the ordered Sn0.5Ge0.5O2 (100) surface in Cmmm (6.5 Å film) was studied in PBE+D3 (remark: doubtful: it includes the strain energy of another functional's geometry), where its surface energy equals 1.06 J/m2.
Within PET-OMat-S (machine-learned potential), Si3CGe2 in P3m1 is found to have a volume of 17.7 Å³/atom.
the ferroelectric orthorhombic HfO2 (010) surface (15.0 Å film) was studied in HSE06@PBE, where its computed band gap equals 5.40 eV. Experimentally, bulk HfO2 (amorphous) has a band gap of 5.7 eV (electron energy loss spectroscopy).
TaSiC2 in P63mc was studied in DFT (PBEsol), where its density of states within about 0.4 eV of the Fermi level equals 0.353 states/eV per atom.